transition-state theory on r²SCAN+rVV10 (no better than guessing on published processes) gives the initial uptake of GeCl4 with no inhibitor on H:Si<sub>0.5</sub>Ge<sub>0.5</sub>(100)-2×1 (one H per dimer atom) vs a-SiO<sub>2</sub> (4.1 OH nm⁻²) (precursor partial pressure 10 Pa) (remark: this method missed its lab check on sticking probabilities; first steps on ideal surfaces, not a film's selectivity; one patch of a glass that a learned potential made; the limits are for a further step that takes 1 s or no time; the reference surface relaxed to a lower form; the slab has a lower form; this approach missed its lab check on selectivity; uptake on H-terminated SiGe may be too low; uptake on SiO2 may be too high) a low end of the range for log10 of the rate of uptake on H-capped SiGe normalised to that on SiO<sub>2</sub> at 400 °C of -6.0, a low end of the range for log10 of the rate of uptake on H-capped SiGe normalised to that on SiO<sub>2</sub> at 500 °C of -5.3, a low end of the range for log10 of the rate of uptake on H-capped SiGe normalised to that on SiO<sub>2</sub> at 600 °C of -4.5, an upper limit of log10(uptake rate on H-terminated SiGe / uptake rate on SiO<sub>2</sub>) at 400 °C of -3.0, an upper limit of log10(uptake rate on H-terminated SiGe / uptake rate on SiO<sub>2</sub>) at 500 °C of -2.4 and an upper limit of log10(uptake rate on H-terminated SiGe / uptake rate on SiO<sub>2</sub>) at 600 °C of -2.0.